Simulation summary

InGaZnO₄ (P2/m), oxygen self-interstitial (Oᵢ), with its cations ordered, in its lowest form at each charge by HSE06 (remark: not checked against measurements) → algebraically smallest eigenvalue of P_ij, the elastic dipole tensor, in the -2 charge state with E_F at the valence-band edge (positive if the crystal expands) -0.4 eV, P_2 (principal elastic dipole components ordered P_1 ≤ P_2 ≤ P_3, positive = expansive), q = -2, E_F = E_VBM 11.3 eV, largest principal value of the elastic dipole tensor in charge state -2 with the Fermi level at the VBM (positive for lattice expansion) 16.1 eV
OH-terminated amorphous SiO₂ (4.1 OH/nm²), reaction O-H* + (O)2ZrCl2* → (O)3ZrCl* + HCl (later ligand exchange; following O-H* + ZrCl4 → O-ZrCl3* + HCl and then O-H* + O-ZrCl3* → (O)2ZrCl2* + HCl; the grafted Zr is bonded to two O and one OH of the surface), 1.45 nm² cell by transition-state theory on r²SCAN+rVV10 (remark: this method missed its lab check on barriers; one patch of a glass that a learned potential made; the products lie above the transition state) → log10(k/s⁻¹) at 100 °C 1.4, log10(k/s⁻¹) at 200 °C 4.0, log10(k/s⁻¹) at 300 °C 5.6, log10(k/s⁻¹) at 400 °C 6.8